L12 Pd₃Fe, FM spin arrangement
functional: vdW-DF-cx
magnetization M: 1.07 μB/atom
measured: Pd3Fe (Cu3Au type (L1_2), Pm-3m): saturation moment per atom = 0.975 μB